First-principles data

Compound	Symmetry	Case	Functional	Remark	Result
NbMoAl<sub>6</sub>	P4/mmm, no. 123	uniaxially strained by -4.5% along [001], zero transverse strain	r2SCAN+SOC	-	density of states within about 0.2 eV of the Fermi level 0.425 states/eV per atom; energy relative to the unstrained cell 28.71 meV/atom; uniaxial stress, positive in tension -14.04 GPa
Ti<sub>5</sub>TaSb<sub>2</sub>	P-4m2, no. 115	-	HSE06	doubtful: the average over energy may be far from the value at the Fermi level itself, and can even change the other way	density of states within about 0.2 eV of the Fermi level 0.986 states/eV per atom
NiCu<sub>4</sub>Ag<sub>2</sub>In<sub>2</sub>	C2/m, no. 12	-	vdW-DF-C09	-	density of states within about 0.2 eV of the Fermi level 0.364 states/eV per atom
AgSmS<sub>2</sub>	R-3m, no. 166	-	SCAN+rVV10	-	density of states within about 0.2 eV of the Fermi level 1.389 states/eV per atom; mean Fermi velocity 0.571 10⁵ m/s; spin polarisation near the Fermi level 94.98 %; largest spin moment on one atom 5.127 μB